compound  space group  method  remark  result
BiNdBa2O6  C2/m  DFT (PBE)  4f levels left out  calculated Eg^dir 1.84 eV
TmNd3O6  P3m1  HSE06 hybrid DFT  4f levels left out  calculated Eg^dir 5.75 eV
SnMgNa2  P6_3/mmc  HSE06 hybrid DFT  -  calculated Eg^dir 0.50 eV
TaBeLuO5  C2/c  r2SCANh  -  calculated Eg^dir 5.09 eV; calculated Eg^SOC 5.05 eV; density ρ 8.33 g/cm3; E_hull (compound itself excluded from the hull) 116 meV atom⁻¹
CO2BrCl  P2_1  HSE06+D3  -  calculated Eg^dir 4.09 eV; density ρ 2.33 g/cm3
potassium yttrium carbonate  R-3  r2SCAN+rVV10  -  calculated Eg^dir 5.08 eV
Sr3NiPtO6  R-3c  r2SCAN+U  -  calculated Eg^dir 2.97 eV
Mn4SnTe2  P4/nmm  r2SCAN+rVV10  -  calculated Eg^dir 0.59 eV
NbNaTe2  P6_3/mmc  r2SCAN meta-GGA  -  calculated Eg^dir 0.95 eV
Li6AsI3  P63mc  HSE06 hybrid DFT  -  calculated Eg^dir 2.70 eV
barium ferrate(VI)  Pnma  r2SCANh  -  calculated Eg^dir 2.90 eV; density ρ 4.71 g/cm3
NbKF5  C2/c  r2SCAN meta-GGA  -  calculated Eg^dir 0.74 eV
vanadium(IV) oxyfluoride  Cc  r2SCAN meta-GGA  -  calculated Eg^dir 1.63 eV
LiAsF6·H2O  Imma  r2SCAN+rVV10  -  calculated Eg^dir 5.62 eV
BaK2O2  Cc  HSE06 hybrid DFT  -  calculated Eg^dir 3.16 eV; density ρ 3.63 g/cm3; E_hull (compound itself excluded from the hull) 36 meV atom⁻¹
Cr2YRb4F12  I4_1md  r2SCAN+U  -  calculated Eg^dir 2.21 eV
HeNaCl  F-43m  PBE0  -  calculated Eg^dir 7.60 eV; density ρ 1.81 g/cm3; E_hull (compound itself excluded from the hull) 202 meV atom⁻¹
LiAgF2  R-3m  HSE06 hybrid DFT  -  calculated Eg^dir 5.06 eV; density ρ 5.11 g/cm3; E_hull (compound itself excluded from the hull) 44 meV atom⁻¹
Li2BaCu2P2  P63/mmc  HSE06 hybrid DFT  -  calculated Eg^dir 1.03 eV; density ρ 4.62 g/cm3; E_hull (compound itself excluded from the hull) -16 meV atom⁻¹
Be2Li3O2F3  P-3m1  HSE06 hybrid DFT  -  calculated Eg^dir 9.47 eV
Y2TlF7  Cmmm  r2SCAN0  -  calculated Eg^dir 7.90 eV; calculated Eg^SOC 7.31 eV; density ρ 5.01 g/cm3; E_hull (compound itself excluded from the hull) 34 meV atom⁻¹
Mo2Mn2Sr4O11  P1  r2SCAN+U  -  calculated Eg^dir 1.24 eV
Y4SbO4Br  Cmmm  HSE06 hybrid DFT  -  calculated Eg^dir 2.03 eV
ordered Li3Sb0.5As0.5  I4_1/amd  r2SCANh  -  calculated Eg^dir 1.77 eV; calculated Eg^SOC 1.54 eV; density ρ 3.12 g/cm3; E_hull (compound itself excluded from the hull) 25 meV atom⁻¹
Li2BO2F  Pmc2_1  HSE06 hybrid DFT  -  calculated Eg^dir 7.46 eV
Na2C3O7  P-1  DFT (PBEsol)  -  calculated Eg^dir 3.35 eV
Hg3SeS2  C2  HSE06 hybrid DFT  -  calculated Eg^dir 1.93 eV
MnNiI2  P-4m2  HSE06 hybrid DFT  -  calculated Eg^dir 1.65 eV
Li11Sb2N7  P1  HSE06 hybrid DFT  -  calculated Eg^dir 2.99 eV
Pb2TeBr2  P-3m1  HSE06 hybrid DFT  -  calculated Eg^dir 2.24 eV
half-Heusler SnPtZr  -  HSE06 hybrid DFT  -  calculated Eg^dir 2.15 eV
CN2S2Cl2  C2/m  r2SCAN+D4  -  calculated Eg^dir 1.05 eV